{"compound": "alpha-gallium mononitride", "system": "Mg_Ga center, charge 0, spin 1/2, about C1 symmetry, nucleus: Ga with 4 N at 1.94 to 1.95 Å, 4.85 Å from the atom with the most spin", "method": "HSE06", "remark": "may not be the lowest state of this charge; the cell is far too small for this state; the isotropic part lacks core polarization", "Fermi contact term for ⁶⁹Ga [MHz]": -26.2, "axial hyperfine coupling constant b of ⁶⁹Ga (with A∥ = a + 2b) [MHz]": 0.88}
{"compound": "C2H6 adsorbed on fluorinated monoclinic HfO2(001), with 7.6 bridging F per nm²", "system": "coverage 0.95 per nm², intact", "method": "ωB97M-V//r2SCAN+rVV10", "remark": "not checked against measurements; one of several forms of this termination; the surface is metastable, as it has a lower form", "energy of adsorption, negative when adsorption is favorable [eV]": -0.41}